First-principles data

Q: What does r2SCAN give for LiInAlP2 in R-3m?
A: The ρ_calc is 3.36 g/cm3 and the crystal binding energy relative to isolated atoms is 3.43 eV per atom.

Q: What does r2SCAN give for CsNaLi3Cl5 in Amm2?
A: The net magnetic moment μ is 0.00 Bohr magnetons per atom.

Q: What does r2SCAN give for NbO(PO4) in P4mm?
A: The computed smallest direct band-gap energy Eg,dir is 3.86 eV.

Q: What does r2SCAN give for Na2ZnGe5 in I-42d?
A: The ρ_calc is 4.76 g/cm3, the energy above the convex hull of competing phases is -17 meV/atom and the crystal binding energy relative to isolated atoms is 3.01 eV per atom.